According to r²SCAN, NbRh$_3$ (Pm$\bar{3}$m) (+1.5% biaxial strain in the (110) plane) has a min. optical phonon freq. at Γ (imag. as negative) of 125.6 cm^-1. At the PET-OMAD-S (machine-learned potential) level, Y$_4$Ge$_2$N (I4/mmm) shows a formation energy per atom of -1.1 eV/atom.